Calculated properties

4H-SiC (P63mc), Al on C's site, 4H polytype, hexagonal (h) C site, charge +4, 1 unpaired electron, Al relaxed off the site, like an interstitial beside a vacancy, no free-carrier scattering, averaged over directions | r2SCAN + T-matrix and Boltzmann transport (remark: this method missed its lab check on dopants that give free carriers; the defect's scattering is probably a little low; leaves out scattering by the defect's spin or reorientation; rough, as it's largely extrapolated to long waves; rough, as its electronic state depends on the k-points) | lattice thermal conductivity at 300 K (1e21 defects/cm³): 43.0 W/(m K)
F in place of O at the (101) twin boundary in m-HfO₂, substituting for O 1.5 Å from the boundary plane, charge +1, one solute atom per 0.82 nm² | r2SCAN meta-GGA (remark: not checked against measurements; no finite-size charge correction) | segregation energy from a substitutional site in bulk HfO2 (negative if bound): -0.07 eV
cubic zirconium carbide (Fm3̄m), solute Pd atoms, rich limits set by the pure elements or spontaneous vacancies, ignoring other compounds | optB86b-vdW on r2SCAN geometries (remark: the same calculation in r2SCAN missed its lab check; this route is in doubt) | equilibrium activation energy of diffusion by Zr vacancies, from its most stable site (Zr-rich): 11.83 eV | equilibrium activation energy of diffusion by Zr vacancies, from its most stable site (C-rich): 8.35 eV
InP (F-43m), Sb on P's site at the In core of the 30° Shockley partial, Burgers vector 1/6⟨112⟩, line along ⟨110⟩, glide plane (111), core structure: glide set, with its core atoms paired along the line, one defect per 16.7 Å of line | r2SCAN meta-GGA (remark: this method missed its lab check in Si) | binding energy to the dislocation (positive if they attract, Fermi level 0.56 eV above the valence band): 0.35 eV | binding energy to the dislocation (positive if they attract, Fermi level 1.01 eV above the valence band): 0.33 eV
otherwise Cl-covered Ge(001)-2×1, reaction SbH3(g) → SbH2* + H* (dissociative adsorption) at the two atoms of one dimer (bare Ge and bare Ge), 2.56 nm² cell | r2SCAN+rVV10 | Sb-Ge distance at the transition state (a bond that the reaction forms): 2.64 Å | H-Ge distance at the transition state (a bond that the reaction forms): 2.06 Å | Sb-H distance at the transition state (a bond that the reaction breaks): 1.86 Å | lower bound on the transition state's imaginary frequency: 760 cm-1
reaction Al(N(CH3)2)* + H* → Al* + HN(CH3)2* on Al-terminated D023-ZrAl3(110) | rev-vdW-DF2 (remark: the saddle is only one stage's, and another may be higher; DFT didn't follow the whole path) | Al-N distance in the transition state (breaking bond): 1.90 Å | N-H distance in the transition state (forming bond): 1.47 Å | magnitude of the transition state's imaginary frequency (rigid slab): 1257 cm-1 | net Bader charge on the adsorbate in the transition state: -0.37 e | zero-point correction to the forward barrier: -0.06 eV
α-cristobalite SiO₂(101) surface with 4.9 single silanol groups per nm², C atom (in C10H28GeO2SbSi2; bonded to 3 H and Si; one of 6 alike) of the adsorbed product of the step O-Ge(OEt)3* + Sb(SiMe3)3 → O-Ge(OEt)2(Sb(SiMe3)2)* + SiMe3(OEt) (earlier: Ge(OEt)4 binds at O-H and loses OEt as EtOH), coverage 0.61 per nm² | HSE06 ΔSCF on r2SCAN+rVV10 geometries (remark: its lab check passed, but had no case like this; the product may have lower forms; less sure, as electrons probably drifted into a level that the hole pulls down) | core-level C 1s binding energy (from the vacuum level of the adsorbate-free surface, calibrated to one measured line): 289.69 eV
amorphous InGaZnO₄ (a-InGaZnO₄), In atom (neighbours O at 2.11, 2.14, 2.23, 2.24, 2.28 and 2.35 Å; nearest metal Ga at 3.03 Å; 5.74 Å from the defect) at an O vacancy with one H 2.5 Å away (charge 0; as H on metal; the missing O was bonded to 2 In and 2 Zn; the metals nearest to the vacant site are In at 2.3 Å, Zn at 2.4 Å, Zn at 2.4 Å, In at 2.8 Å and Zn at 2.9 Å) | LAK on r2SCAN geometries (remark: a learned potential made the glass; it may ionize in a larger cell; this form is never the stable one in HSE06) | net s spin on the atom (in its PAW sphere): 0.007 electrons | net p spin on the atom (in its PAW sphere): 0.002 electrons | net d spin on the atom (in its PAW sphere): 0.001 electrons
H/RuAl(110) (single adatom, bare surface) | RPBE (remark: not checked against measurements) | adsorption energy from the free atom (negative if bound): -2.813 eV
La_Si defect near the polar-face SiO₂/4H-SiC interface, 0.9 Å into the 4H-SiC from interface 2, the C face, (000-1), of 4H-SiC against SiO2, at a site bonded to 4 C | HSE06 hybrid DFT (remark: one site in one model; includes a wider rearrangement of the stack) | effective correlation energy U (charge 0): 1.04 eV
otherwise H-covered diamond(001)-2×1, reaction H(g) + SiH2Cl* → SiH2* + HCl(g) (abstraction by a radical) at a surface C atom, a neighbouring C bears H, 1.01 nm² cell | r2SCAN+rVV10 (remark: not checked against measurements) | adsorption energy before reaction (negative if bound): -0.10 eV | reaction energy (from the separated reactants to the separated products): 0.26 eV | reaction energy (from the separated reactants to the adsorbed products, before desorption): 0.10 eV | desorption energy of the gaseous product: 0.15 eV
H₂* → 2 H* on Al-terminated Al₃Ta(110) at 15.8 Ta nm⁻² precoverage, 1.4 nm² cell | r2SCAN+rVV10//rev-vdW-DF2 (remark: the same calculation in rev-vdW-DF2 missed its lab check on clean surfaces' barriers; it binds differently on the clean surface) | energy of the transition state less that on the clean surface, both relative to the gas: -1.43 eV
amorphous In-Ga-Zn oxide (In:Ga:Zn = 1:3:2), Zn atom (bonded to 4 O; 3.76 Å from the defect) at an O vacancy (charge 0; the missing O was bonded to 2 Ga and 1 Zn; nearest metals Ga at 1.7 Å, Ga at 1.7 Å, Zn at 2.8 Å, Ga at 3.2 Å and Ga at 3.3 Å) | r2SCAN meta-GGA (remark: such values missed their lab check; a learned potential made the glass) | quadrupole coupling C_Q of ⁶⁷Zn: -21.1 MHz | field-gradient asymmetry η: 0.45
short-circuited Mo(110)/wurtzite Al₀.₆₇Sc₀.₃₃N(0001)/Mo(110) capacitor, 8 cation planes thick, ordered alloy with zigzag chains of the rarer cation, bcc Mo strained to fit the film, abrupt single-domain model, with 1/3 H added for each outermost cation at its top interface, polarized away from the top interface | TASK on r2SCAN+rVV10 geometries (remark: the same calculation in HSE06 missed its lab check) | electron barrier (interface that the polarization points away from): 1.44 eV | electron barrier (interface that the polarization points toward): 1.77 eV | hole barrier (interface that the polarization points away from): 2.51 eV | hole barrier (interface that the polarization points toward): 2.18 eV
the gas-phase insertion HfI4 + SiHCl → Hf(SiHClI)I3 | collision theory for hard spheres 5 Å across (remark: not checked against measurements; no saddle was found, and the real rate may be far lower; may be far slower at low pressure) | log10 of an upper bound on the rate constant in cm³ molecule⁻¹ s⁻¹ (100 °C, high-pressure limit): -9.5 | log10 of an upper bound on the rate constant in cm³ molecule⁻¹ s⁻¹ (200 °C, high-pressure limit): -9.5 | log10 of an upper bound on the rate constant in cm³ molecule⁻¹ s⁻¹ (300 °C, high-pressure limit): -9.4 | log10 of an upper bound on the rate constant in cm³ molecule⁻¹ s⁻¹ (400 °C, high-pressure limit): -9.4
one magnesium atom on an unsupported 1T-HfSe₂ monolayer with two selenium vacancies, one on each side, at the closest possible distance | r2SCAN+rVV10 (remark: this method missed its lab check; the empty opening is metastable) | binding energy (at its deepest site, against the free atom, positive if bound): 1.58 eV | energy relative to the free atom (at the transition state for passing through): -0.36 eV | energy relative to bulk Mg (at its deepest site): 0.24 eV | energy relative to bulk Mg (at the transition state for passing through): 1.46 eV | energy relative to an adatom on the pristine sheet (at its deepest site): -0.27 eV | energy relative to an adatom on the pristine sheet (at the transition state for passing through): 0.95 eV
ZnO:Ti (P63mc, [Ti] = 2.6×10²¹ cm⁻³, 6.25% of Zn sites), periodic array of neutral dopants, at the undoped r2SCAN lattice, site symmetry m, no spin-orbit coupling | r2SCAN meta-GGA (remark: not checked against measurements; another form is close in energy, and other methods may prefer it) | mean energy of the second-lowest majority-spin Ti d level in the conduction band (above the valence band edge): 3.48 eV | bottom of the second-lowest majority-spin Ti d level in the conduction band (above the valence band edge): 3.20 eV | top of the second-lowest majority-spin Ti d level in the conduction band (above the valence band edge): 4.09 eV | filling of the second-lowest majority-spin Ti d level in the conduction band: 0.0 % | share on Ti of the second-lowest majority-spin Ti d level in the conduction band: 75 %
the gas-phase oxidative addition Ir(acac)(cod) + CH4 → IrH(acac)(CH3)(cod), acac: acetylacetonate, cod: 1,5-cyclooctadiene | ωB97X-D3(BJ) (remark: a species has a lower, rearranged form) | C-H distance (broken bond, in the product): 2.44 Å | C-H Mayer bond order (broken bond, in the product): 0.03 | Ir-C distance (new bond in the product): 2.07 Å | Ir-C Mayer bond order (new bond in the product): 0.98 | Ir-H distance (new bond in the product): 1.56 Å | Ir-H Mayer bond order (new bond in the product): 0.87
aqueous cleavage of the Si-N bond of Si(OSi(OH)3)(OH)2-NHSiH3 (a cluster model of nitride with silica on it) by F⁻ with NH4⁺, 3 further explicit waters, etchant at 1 mol/L, its parts already together, associative path | r2SCAN-D4/SMD//B3LYP-D4 (remark: this method missed its lab check; the change with temperature is unreliable; ωB97M-V's Si-N barriers are far below those from measured etch rates) | log10 of the Eyring rate per bond in s⁻¹ (80 °C, 1 mol/L of preassociated etchant): 5.8
interstitial Sn solute atom in amorphous Si:H with c_H = 10 at.%, charge +2, Fermi level at mid-gap, mean over cells' lowest sites | r2SCAN+rVV10 on r2SCAN geometries (remark: not checked against measurements; a learned potential made the glass; the glass settled further in some cells) | solution energy (against bulk Sn): 0.88 eV | solution energy (against a free Sn atom): -2.51 eV
baddeleyite (zirconia), point defect Bi_{Zr}, net spin 0 μB at charge +1 and 1 μB at charge 0 | HSE06 hybrid DFT (remark: one charge is never the lowest (negative U)) | mass-weighted displacement ΔQ between the charge states (+1/0): 1.52 amu^½ Å | largest displacement of an atom between the charge states (+1/0): 0.14 Å
2H-aluminum nitride, nearest-neighbor S_{N}–Li_{Al} pair, charge -1, atom: Li with 3 N at 1.96 to 1.98 Å and 1 S at 2.18 Å, part of the defect | r2SCAN ΔSCF (remark: such values missed their lab check, which had only other elements) | core-level Li 1s binding-energy shift (relative to Li on Al's site at charge -2): 0.51 eV | initial-state part of the Li 1s shift (relative to Li on Al's site at charge -2): 0.72 eV | final-state (screening) part of the Li 1s shift (relative to Li on Al's site at charge -2): -0.21 eV
zinc-blende boron phosphide, point defect H_{P}, charge +2, H relaxed off the site, no free-carrier scattering, 1e20 defects/cm³ | HSE06 (partly with r2SCAN force constants) + T-matrix and Boltzmann transport (remark: the same calculation in r2SCAN missed its lab check on dopants that give free carriers; from a small supercell, whose images affect the defect strongly) | lattice thermal conductivity at 200 K: 219 W/(m K) | lattice thermal conductivity at 400 K: 113 W/(m K) | lattice thermal conductivity at 600 K: 84.9 W/(m K)
wurtzite gallium nitride (P6₃mc), nearest-neighbor P_{N}–Fe_{Ga} pair, in its lowest form at each charge | HSE06 hybrid DFT (remark: not checked against measurements) | relaxation volume (charge -1, Fermi level at the valence band top): 15.9 Å³ | relaxation volume (charge -1, Fermi level at the conduction band bottom): 9.8 Å³ | slope of the formation energy with tensile biaxial strain in the (001) plane (charge -1, Fermi level at the valence band top): -299 meV/% | slope of the formation energy with tensile strain under uniaxial stress along [100] (charge -1, Fermi level at the valence band top, minimum over orientations): -109 meV/% | slope of the formation energy with tensile strain under uniaxial stress along [100] (charge -1, Fermi level at the valence band top, maximum over orientations): -98 meV/%
Sn on Ga's site with added H near the interface of amorphous Al2O3 on β-Ga2O3(-201), 7.0 Å into the β-Ga2O3 from interface 1 | HSE06 hybrid DFT (remark: one site in one model; its depth differs with its charge; not checked against measurements) | binding energy (positive if bound) relative to interstitial H 4.3 Å into the β-Ga2O3 (Fermi level at the VBM of β-Ga2O3): -0.46 eV | binding energy (positive if bound) relative to interstitial H 4.3 Å into the β-Ga2O3 (Fermi level at mid-gap of β-Ga2O3): -0.46 eV | binding energy (positive if bound) relative to interstitial H 4.3 Å into the β-Ga2O3 (Fermi level at the CBM of β-Ga2O3): -0.46 eV
Si(100)-(2×1), with one H on each dimer atom, surface Si atom (bonded to H and 2 Si, and to Ni of the adsorbate; 0.3 Å above the adsorbate-free surface's top heavy atom) beside the adsorbed product of the step Si-H* + NiCp2 → Si-Ni(C5H5)* + CpH, coverage 0.85 per nm² | HSE06 ΔSCF on r2SCAN+rVV10 geometries (remark: its lab check passed, but had no case like this; the product may have lower forms) | core-level Si 2p3/2 binding energy (from the vacuum level of the adsorbate-free surface, calibrated to one measured line): 104.27 eV | core-level Si 2p3/2 binding-energy shift (relative to the substrate's own line): 0.36 eV
α-alumina, point defect Rh_{Al}, charge +2, spin 1, about C1 symmetry, nucleus: O with 1 Rh at 1.84 Å and 3 Al at 1.93 to 2.11 Å, 1.84 Å from the atom with the most spin | DD-PBE0 on HSE06 geometries | isotropic ¹⁷O hyperfine coupling a: -15.1 MHz | axial ¹⁷O hyperfine coupling b (A∥ = a + 2b): -14.2 MHz | quadrupole coupling eQVzz/h of ¹⁷O: -3.44 MHz | net spin on the atom (in its Voronoi cell): 0.304 electrons
gas-phase protolysis MoH2Cp2 + HBr → MoHCp2Br + H2 | transition-state theory with Eckart tunneling on PBE0-D3(BJ)//ωB97X-D3(BJ) (remark: the same calculation in ωB97M-V missed its lab check on rates) | log10 of the rate constant in cm³ molecule⁻¹ s⁻¹ (100 °C, high-pressure limit): -24.6 | log10 of the rate constant in cm³ molecule⁻¹ s⁻¹ (200 °C, high-pressure limit): -22.1 | log10 of the rate constant in cm³ molecule⁻¹ s⁻¹ (300 °C, high-pressure limit): -20.4 | log10 of the rate constant in cm³ molecule⁻¹ s⁻¹ (400 °C, high-pressure limit): -19.2
A-lanthanum oxide, nearest-neighbor Sr_{La}–F_{O} pair, charge +1, spin 1/2, on the O site with 6 La at a mean 2.73 Å, about C1 symmetry, nucleus: La with 7 O at 2.31 to 2.81 Å, 2.81 Å from the atom with the most spin | r2SCAN on HSE06 geometries (remark: a lower, rearranged state exists; the isotropic part lacks core polarization) | isotropic ¹³⁹La hyperfine coupling a: -23.2 MHz | axial ¹³⁹La hyperfine coupling b (A∥ = a + 2b): 4.47 MHz
reaction Rh(MeCp)(chd)* → Rh(cyclo[C(CH2)CHCHCHCH])(chd)* + H* on Rh(111) precovered with 1.3 (MeCp) per nm², 1.57 nm² cell, chd: 1,3-cyclohexadiene | RPBE//rev-vdW-DF2 (remark: any barrier to entering the layer is left out) | energy of the transition state relative to the gas-phase reactant: 1.49 eV
gaseous CF3CHFCF3, name: 1,1,1,2,3,3,3-heptafluoropropane | G0W0@ωB97X-D3(BJ)//ωB97X-D3(BJ) | binding energy of occupied level 7 (counted from the highest, with levels of like energy grouped): 17.6 eV | binding energy of occupied level 8 (counted from the highest, with levels of like energy grouped): 19.0 eV | binding energy of occupied level 9 (counted from the highest, with levels of like energy grouped): 20.0 eV
amorphous GaZnO_x (Ga/Zn = 2/1), Ga atom (bonded to 4 O; 3.50 Å from the defect) at interstitial H (charge -1; as a hydroxyl; nearest metals Ga at 2.5 Å, Zn at 2.5 Å, Zn at 2.5 Å, Ga at 3.0 Å and Ga at 3.0 Å) | LAK on r2SCAN geometries (remark: such values missed their lab check; a learned potential made the glass; metals trap two of the electrons; includes a lasting rearrangement of the glass) | quadrupole coupling C_Q of ⁷¹Ga: -12.3 MHz